DFT results

Al6NP4As in Pm by r²SCAN → a 6.511 Å, b-axis length 3.772 Å, lattice parameter c 9.230 Å
Rb2CdSbH in No. 11 by r²SCAN → a 7.576 Å, b-axis length 4.767 Å, lattice parameter c 10.15 Å, density 3.886 g/cc, average nearest-neighbor distance 2.563 Å, lattice angle β of the conventional cell 108.8 degrees
La8AgGa2 in No. 12 by r²SCAN → a 19.42 Å, b-axis length 5.267 Å, lattice parameter c 6.954 Å, density 6.538 g/cc, average nearest-neighbor distance 3.189 Å, lattice angle β of the conventional cell 104.0 degrees
MgPb2S3 in No. 71 by r²SCAN → a 3.969 Å, b-axis length 5.825 Å, lattice parameter c 12.34 Å